Calculated properties

When MnSn4Te5 in I4 is calculated with r2SCAN+rVV10 (remark: without LO-TO splitting), the highest phonon wavenumber at q = 0 (without LO–TO splitting) is 127 cm⁻¹.